tetragonal BaTa6Re4As4 (P4/mmm) was studied in r2SCAN+rVV10, where its G-modulus equals 69 GPa and its Young's modulus equals 175 GPa.

Within r2SCAN, monoclinic Ag2Cd2InV3O12 (Cc) is found to have a G-modulus of 25 GPa and a Young's modulus of 70 GPa.

triclinic CsAuSn15Te15 (P1) was studied in r2SCAN, where its G-modulus equals 14 GPa and its Young's modulus equals 35 GPa.

Pd6Sn5 (C2/c) was studied in r2SCAN, where its G-modulus equals 37 GPa and its Young's modulus equals 101 GPa.

Within r2SCAN+rVV10, cubic In32P31I (P-43m) is found to have a G-modulus of 23 GPa and a Young's modulus of 61 GPa.

monoclinic Ac2Si2S7 (Pc) was studied in r2SCAN, where its G-modulus equals 19 GPa and its Young's modulus equals 51 GPa.

Within r2SCAN, orthorhombic BaUPt2 (Pmmn) is found to have a G-modulus of 21 GPa and a Young's modulus of 54 GPa.

Within r2SCAN+rVV10, ZrCl4 (P21/c) is found to have a G-modulus of 12 GPa and a Young's modulus of 28 GPa.

Within r2SCAN, trigonal WNi6In (P-3m1) is found to have a G-modulus of 81 GPa and a Young's modulus of 216 GPa.

tetragonal Mo4MnSiB2 (I4/mcm) was studied in r2SCAN, where its G-modulus equals 149 GPa and its Young's modulus equals 377 GPa.

orthorhombic ZnAlSbTe (Pmn2_1) was studied in r2SCAN, where its G-modulus equals 28 GPa and its Young's modulus equals 72 GPa.

orthorhombic ZnSiN2 (Pna21) was studied in r2SCAN+rVV10, where its G-modulus equals 126 GPa and its Young's modulus equals 318 GPa.

Within r2SCAN+rVV10, orthorhombic CsBa4Sn4 (Pmmn) is found to have a G-modulus of 10 GPa and a Young's modulus of 22 GPa.

LaRuIrSi2 (I-4m2) was studied in r2SCAN, where its G-modulus equals 96 GPa and its Young's modulus equals 236 GPa.

rhombohedral Bi2In11Se16 (R-3m) was studied in r2SCAN+rVV10, where its G-modulus equals 13 GPa and its Young's modulus equals 34 GPa.

triclinic InMoAs22Te12Se24 (P1) was studied in r2SCAN+rVV10, where its G-modulus equals 18 GPa and its Young's modulus equals 45 GPa.

rhombohedral TmTi30C31 (R-3) was studied in r2SCAN, where its G-modulus equals 184 GPa and its Young's modulus equals 445 GPa.

tetragonal TlCu2O4 (I4_1/a) was studied in r2SCAN+U+rVV10, where its G-modulus equals 57 GPa and its Young's modulus equals 154 GPa.

BeZnAsI (Pna21) was studied in r2SCAN+rVV10, where its G-modulus equals 25 GPa and its Young's modulus equals 62 GPa.

orthorhombic CsBaH3 (Pnma) was studied in r2SCAN, where its G-modulus equals 8 GPa and its Young's modulus equals 21 GPa.

cubic NaSr7Ge8O24 (Pm-3m) was studied in r2SCAN, where its G-modulus equals 128 GPa and its Young's modulus equals 315 GPa.

Within r2SCAN, WPt3 (Cm) is found to have a G-modulus of 128 GPa and a Young's modulus of 336 GPa.

Bi2Mg15Te12 (R-3) was studied in r2SCAN+rVV10, where its G-modulus equals 12 GPa and its Young's modulus equals 31 GPa.

Within r2SCAN, trigonal Sc7In2B10Bi (P3m1) is found to have a G-modulus of 85 GPa and a Young's modulus of 203 GPa.